Calculations on Li at an interstitial site in argutite (GeO2) with hybrid DFT (HSE06) yield a distance from the Li atom to its nearest neighbour, O (charge +1) of 1.74 Å. Calculations on an O atom (bonded to 1 In, 1 Ga and 2 Zn; 2.64 Å from the defect) at an O vacancy holding one H (charge -1; as H on metal; the missing O was bonded to 2 Ga and 2 Zn; nearest metals Zn at 1.3 Å, Zn at 1.6 Å, Ga at 2.3 Å, In at 2.8 Å and Ga at 3.2 Å) in amorphous InGaZnO4 (cooled at 3 K/ps) with LAK on r2SCAN geometries (remark: such values missed their lab check; a learned potential made the glass; it may ionize in a larger cell; metals trap two of the electrons, and in HSE06 such forms are almost never as stable as charge +1) yield a quadrupole coupling C_Q of ¹⁷O of -2.83 MHz. With DFT-PBEsol, we obtain for La5Ni2Al3 (#63) (r2SCAN-relaxed structure, b < c < a) a mean Fermi velocity of 2.11 ×10⁵ m/s. With RPBE//rev-vdW-DF2, we obtain for the reaction CH2NCH2* → CH2N* + CH2* on Si-terminated PtSi(011) (axes b < a < c) an activation barrier from the adsorbed reactant of 0.88 eV. With r2SCAN+rVV10, we obtain for the band of the N-H stretch of NH bonded to N and two Ru (one mode per cell) at the reacting site after the step N2H4 → NHNH2* + H* (N2H4 dissociates at a bond to H) on bare Ru(0001) (1.0 nm² cell) (remark: such values missed their lab check in r2SCAN+rVV10; the product may have lower forms) a harmonic wavenumber of 3402 cm-1, an anharmonic wavenumber (Morse estimate) of 3226 cm-1 and a harmonic wavenumber with D in place of H of 2489 cm-1. With PBEsol at r2SCAN's lattice, we obtain for a defect pair of substitutional Au and O at an interstitial site in Si-I (q = -1, point group Cs) a mean distance from O to 2 Si neighbours (for the defect's O, 64-site cell, one k-point) of 1.633 Å. Calculations on the reaction in which two HF molecules split the Si–O bond of Si(OSiH3)2(CH3)–OSiH3 (a cluster model of a low-dielectric-constant organosilicate) in water (direct mechanism with no adduct intermediate, 3 additional explicit waters, preformed etchant complex at 1 mol/L) with ωB97M-V/C-PCM//B3LYP-D4 (remark: this method missed its lab check) yield a Gibbs energy barrier at 25 °C (largest rise from the reactants or any minimum reached first) of 89.7 kJ/mol and a log10 of the Eyring rate per bond in s⁻¹ (25 °C, 1 mol/L of preassociated etchant) of -2.9. With r2SCAN+rVV10//rev-vdW-DF2, we obtain for IrH adsorbed at the (011) face of IrSi with Si termination (axis convention b < a < c) (remark: the same calculation in rev-vdW-DF2 missed its lab check) a formation energy (against Ir(s) and H2(g)) of 0.55 eV. With PBE0-D3(BJ), we obtain for the gas-phase reaction BCl3(PMe3) → BCl3 + PMe3 (remark: this method missed its lab check) a bond dissociation enthalpy at 298 K of 135.8 kJ/mol and a reaction entropy at 298 K and 1 bar of 165 J/(mol K). Calculations on the gas-phase ion-pair formation e⁻ + Zr(NH2)(NMe2)2 → Zr(NH2)(NMe2)⁺ + NMe2⁻ + e⁻ with ωB97M-V//ωB97X-D3(BJ) (remark: not checked against measurements) yield a thermochemical threshold energy at 0 K of 9.13 eV. Calculations on the reaction N-H* + Ru(tmm)(CO)3 → N-Ru(CO)3(tmm·H)* (Ru(tmm)(CO)3 = tricarbonyl(trimethylenemethane)ruthenium) on amorphous Si3N4 with 4.3 NH2 and 4.3 NH per nm² (1.16 nm² cell, gas at 10 Pa) with transition-state theory on HSE06-D3(BJ)//r2SCAN+rVV10 (remark: r2SCAN+rVV10 missed its lab check on sticking probabilities; its edge-sharing tetrahedra may be unusually reactive; one patch of a glass that a learned potential made; the reference surface relaxed to a lower form; the saddle may be that of another motion; the slab has a lower form; with estimated vibrations) yield a log10 of the reverse rate constant in s⁻¹ (250 °C) of 5.2. With ωB97M-V/SMD//B3LYP-D4, we obtain for the first transition state in the aqueous cleavage of the Si-O bond of Si(OH)3-OSiH3 (a cluster model of SiO2) by water (helped by ethylenediamine) (3 further explicit waters, etchant at 1 mol/L, associative path; at this point: Si-O forms and 2 H transfers) a Si-O Wiberg bond order (bond to the leaving group) of 0.61, an intrinsic atomic orbital charge on the central Si of 1.86 e, an intrinsic atomic orbital charge on the leaving O of -1.03 e and a Si-O Wiberg bond order (forming bond) of 0.29. With r2SCAN+rVV10//PBE0-D3(BJ), we obtain for the gas-phase reaction Hf(CH3)2Cp2 → Hf(cyclo[CCHCHCHCH])(CH3)Cp + CH4 (remark: the same calculation in ωB97M-V missed its lab check on main-group barriers) an activation enthalpy at 298 K (one step) of 227.4 kJ/mol. With r2SCAN+rVV10//rev-vdW-DF2, we obtain for the CCF3/Ir(111) adsorption system (remark: the same calculation in rev-vdW-DF2 missed its lab check) a formation energy (against CH4(g), HF(g) and H2(g)) of 2.79 eV. Calculations on the GaCl(OH) + Cl⁺ + 2e⁻ channel in the electron ionization of gas-phase GaCl2(OH) with ωB97M-V//ωB97X-D3(BJ) (remark: not checked against measurements) yield a thermochemical threshold energy at 0 K of 17.17 eV. With a mean-field microkinetic model on optB88-vdW//rev-vdW-DF2 (worse than guessing on published processes), we obtain for the Co(acac)2/SiH4/H2 thermal ALD process for CoSi on CoSi(100) with mixed Co/Si termination (doses: 10 Pa for 2 s then 100 Pa for 10 s then 100 Pa for 10 s, with 5 s purges, acac: acetylacetonate) (remark: this model missed its lab check; growth from the precursor alone may be false; the model has no sink for the precursor's carbon, so any that stays limits growth; no growth of CoSi, with solid SiC favoured; that may be false, as this functional puts deposition too far uphill) a net Co growth per cycle (200 °C) of 0.00 atoms/nm² and a net Si growth per cycle (200 °C) of 0.00 atoms/nm². With r2SCAN-D4//ωB97X-D3(BJ), we obtain for the gas-phase ion-pair dissociation e⁻ + BH(NH2) → B(NH2)⁺ + H⁻ + e⁻ (remark: not checked against measurements) a thermochemical threshold energy at 0 K of 11.23 eV. With RPBE//r2SCAN+rVV10, we obtain for the reaction Hf(py)2* + 4 Cl* → Hf vacancy + HfCl4(py)2(g) (py = pyridine) at a top Hf atom (originally bonded to 4 O and 3 Cl) on chlorinated monoclinic HfO2(-111), with 9.2 Cl per nm² (1.31 nm² cell) (remark: not checked against measurements; a state may be metastable; crowded by its periodic images; includes the strain of a crowded layer; may include a rearrangement of the surface) a desorption energy of the etch product of -0.73 eV. Calculations on the aqueous cleavage of the Hf-O bond of Hf(OH)3-OTi(OH)3 (a cluster model of doped or mixed HfO2) by HF with H3O⁺ (pathway with the new ligand coordinating to the metal first, 3 additional explicit waters, preformed etchant complex at 1 mol/L) with LC-ωPBE-D3(BJ)/SMD//B3LYP-D4 (remark: this method missed its lab check; rough, as its top isn't a saddle; the metal has fewer neighbors than in many solids, so may react far more easily than its film; the metal may hold too few waters; ωB97M-V's barriers on metals are below measured ones; forms with a further bridge, which can be much lower, were left out) yield a Gibbs energy barrier at 25 °C (largest rise from the reactants or any minimum reached first) of 67.9 kJ/mol and a log10 of the Eyring rate per bond in s⁻¹ (25 °C, 1 mol/L of preassociated etchant) of 0.9. With DFT (r2SCAN), we obtain for an O atom (bonded to 2 In and 2 Zn; 3.17 Å from the defect) at an O vacancy (charge 0; the missing O was bonded to 4 In; nearest metals In at 1.9 Å, In at 2.0 Å, In at 2.6 Å, In at 2.6 Å and In at 3.6 Å) in a-InGaZnO (In:Ga:Zn = 3:1:1) (remark: not checked against measurements; a learned potential made the glass; with the core hole its sign may differ) an initial-state O 1s binding-energy shift (relative to its element's mean in the defect-free film) of -0.02 eV and an initial-state O 1s binding-energy shift (relative to the same atom without the defect) of -0.01 eV. With scalar-relativistic ωB97M-V, we obtain for the isolated neutral Nb–Tl diatomic system (lowest-lying state found, classical elastic scattering, repulsive part of the interaction, vs. relative kinetic energy) (remark: not checked against measurements) a momentum-transfer cross section (at 100 eV) of 5.63 Å², a momentum-transfer cross section (at 300 eV) of 3.58 Å², a momentum-transfer cross section (at 1000 eV) of 2.06 Å² and a momentum-transfer cross section (at 3000 eV) of 1.15 Å². Calculations on a C atom (bonded to 3 H and O) of intact adsorbed MeOH on bare (0001)-oriented cobalt surface (coverage 1.19 × 10¹⁴ cm⁻²) with r2SCAN ΔSCF on r2SCAN+rVV10 geometries yield a core-level C 1s binding energy (from the Fermi level, calibrated to one measured line) of 286.34 eV. With DFT (r2SCAN), we obtain for the NbOI2 monolayer (NbOI2 structure type) (biaxial strain: -2%, starting geometry for relaxation: polar) (remark: not checked against measurements; it has no polar well) a valence band maximum relative to the vacuum above of -5.486 eV and a conduction band minimum relative to the vacuum above of -4.492 eV. With ωB97X-D3(BJ), we obtain for gaseous Zn(NH2) (name: amidozinc) a zero-point energy of 0.647 eV. With r2SCAN-D4//ωB97X-D3(BJ), we obtain for the gas-phase dissociative ionization e⁻ + Co(C2Me2)(CO)(NO) → Co(CO)(NO) + MeC≡CMe⁺ + 2 e⁻ (C2Me2: 2-butyne) (remark: not checked against measurements) a thermochemical threshold energy at 0 K of 11.16 eV. Calculations on a Zn atom (bonded to 4 O; 3.63 Å from the defect) at an O vacancy holding one H (charge +1; as H on metal; the missing O was bonded to 1 In and 4 Zn; nearest metals Zn at 1.8 Å, Zn at 2.2 Å, In at 2.2 Å, Zn at 2.6 Å and Zn at 2.7 Å) in amorphous indium zinc oxide with an atomic In:Zn ratio of 1:5 with HSE06 on r2SCAN geometries (remark: such values missed their lab check; a learned potential made the glass) yield a quadrupole coupling C_Q of ⁶⁷Zn of -20.3 MHz. Calculations on the reaction IrClBr2(g) + e⁻ → IrBr2(g) + Cl⁻(g) with CCSD(T)//ωB97X-D3(BJ) (remark: not checked against measurements) yield a thermochemical threshold energy at 0 K of -1.03 eV. Calculations on splitting of chemisorbed CH2C into adsorbed CHC and a hydrogen adatom on Al-terminated θ-CuAl2(001) with harmonic transition-state theory on r2SCAN+rVV10//rev-vdW-DF2 (remark: the same calculation in rev-vdW-DF2 missed its lab check on barriers; the surface itself rearranges) yield a log10 of the backward rate constant in s⁻¹ (300 °C, per site at unit coverages) of 8.4. With r2SCAN+rVV10, we obtain for acetylacetone (enol) adsorbed on hydroxylated bixbyite In2O3(111), with 3.4 bridging OH per nm² (coverage 0.56 per nm², reacted: split into C5H7O2 (on In) and H (on O), 1 O-H bond opened) (remark: not checked against measurements; other products may be lower) a reactive adsorption energy from the gas (negative if exothermic) of -1.81 eV. With rev-vdW-DF2, we obtain for solid Ru(C12H17O)(C5Me5) (C12H17O has SMILES C=C(C)C=C1C=C([O-])CC(C)(C)C1) (crystalline molecular solid, P21/c symmetry, primitive-cell Z = 4) a mean Ru-C bond length of 2.206 Å, a shortest intermolecular O-H contact of 2.26 Å, a shortest intermolecular H-H contact of 2.15 Å and a shortest intermolecular C-H contact of 2.72 Å. Calculations on Bi2Ir2O7 (#227) (relaxed using the r2SCAN functional) with DFT-PBEsol yield a product ρλ of resistivity and mean free path (constant mean free path) of 22.6 ×10⁻¹⁶ Ω m². Calculations on H atom transfer from adsorbed CH2CHCHCH2 to the Si-terminated C54-TiSi2(111) surface, leaving CH2CHCHCH* with RPBE//rev-vdW-DF2 (remark: not checked against measurements; the surface itself rearranges) yield a reaction energy (each species adsorbed separately) of 0.50 eV.